Task: estimate the r²SCAN+rVV10 result for a neutral Cd vacancy in LiCdAl3As4 [P-43m] (Cd-rich).
Answer: defect formation energy 2.81 eV

Q: What does r2SCAN meta-GGA give for a neutral missing O atom in monoclinic ZnWO4 (O-rich)?
A: The defect formation energy is 5.24 eV.

Task: estimate the r2SCAN meta-GGA result for a neutral missing O atom in La5Ir2O12 [C2/m, No. 12] (O-rich).
Answer: defect formation energy 3.12 eV

Q: What does r2SCAN meta-GGA give for a neutral missing Pd atom in SrPd5 [P6/mmm, No. 191] (Pd-rich)?
A: The defect formation energy is 0.88 eV.